With vdW-DF-cx, we obtain for ordered In$_{0.5}$Ga$_{0.5}$S (R3m, #160) a hole conductivity effective mass (directional harmonic mean) of 0.283 m₀, a G$_{VRH}$ of 19.30 GPa, a Young's modulus (Voigt–Reuss–Hill average) of 48.27 GPa, an elastic constant C$_{11}$ of 87.46 GPa and an elastic constant C$_{12}$ of 26.44 GPa.

Calculations on H2SeO3 (P1) (at 2 GPa) with r2SCAN+D3(BJ) yield a hole conductivity effective mass (directional harmonic mean) of 2.123 m₀.

Calculations on ordered Cd$_{0.75}$Zn$_{0.25}$F$_{2}$ (Cmmm, #65) with GLLB-SC (remark: doubtful) yield a hole conductivity effective mass (directional harmonic mean) of 2.064 m₀.

Calculations on ordered GaTe$_{0.5}$Se$_{0.5}$ (P6$_{3}$mc, #186) with r2SCAN+D3(BJ) yield a hole conductivity effective mass (directional harmonic mean) of 0.278 m₀, a G$_{VRH}$ of 19.15 GPa, a Young's modulus (Voigt–Reuss–Hill average) of 47.16 GPa, an elastic constant C$_{11}$ of 91.05 GPa and an elastic constant C$_{12}$ of 22.49 GPa.

Calculations on CsGaF$_{4}$ (I$\bar{4}$m2, #119) with r²SCAN yield a hole conductivity effective mass (directional harmonic mean) of 5.620 m₀, a G$_{VRH}$ of 8.56 GPa, a Young's modulus (Voigt–Reuss–Hill average) of 22.28 GPa, an elastic constant C$_{11}$ of 35.74 GPa and an elastic constant C$_{12}$ of 8.52 GPa.

With LDA+U, we obtain for TiWO$_{5}$ (I4mm, #107) (remark: doubtful) a hole conductivity effective mass (directional harmonic mean) of 1.459 m₀.

Calculations on layered lithium cobaltate with PBE yield a hole conductivity effective mass (directional harmonic mean) of 3.927 m₀.

Calculations on diopside (calcium magnesium disilicate) (C2/c, #15) (+2% (001) biaxial strain) with PBEsol yield a hole conductivity effective mass (directional harmonic mean) of 1.862 m₀, a strain energy per atom of 5.267 meV/atom and a ⟨σ$_{∥}$⟩ (tension positive) of 3.975 GPa.

With PBE, we obtain for LaScCr$_{2}$O$_{6}$ (R3, #146) (at a pressure of 5 GPa) (remark: doubtful) a hole conductivity effective mass (directional harmonic mean) of 5.748 m₀.

With PBE, we obtain for PbGeZr2O6 (P4/mmm) (remark: doubtful) a hole conductivity effective mass (directional harmonic mean) of 1.787 m₀.

With rev-vdW-DF2, we obtain for lead zirconate titanate 50/50 (Pb$_{2}$ZrTiO$_{6}$) (Pmm2, #25) (-2.25% (001) biaxial strain) (remark: doubtful) a hole conductivity effective mass (directional harmonic mean) of 0.510 m₀.

With PBE, we obtain for Sr2OBr2 (Cmmm) (remark: doubtful) a hole conductivity effective mass (directional harmonic mean) of 1.488 m₀.

Calculations on Pb$_{6}$S$_{5}$Se (P$\bar{6}$m2, #187) with PBE yield a hole conductivity effective mass (directional harmonic mean) of 0.288 m₀.

With r2SCAN+rVV10, we obtain for SrCaZr2O6 (Imm2) (remark: doubtful) a hole conductivity effective mass (directional harmonic mean) of 2.178 m₀.

Calculations on Ba$_{4}$Ti$_{2}$PtO$_{10}$ (Cmce, #64) (uniaxial [010] strain of +3%, laterally clamped) with PBEsol (remark: doubtful) yield a hole conductivity effective mass (directional harmonic mean) of 2.811 m₀.

With PBE+D3(BJ), we obtain for willemite-II Si3N4 (I-43d) (-4.5% biaxial strain in the (110) plane) (remark: doubtful) a hole conductivity effective mass (directional harmonic mean) of 1.215 m₀.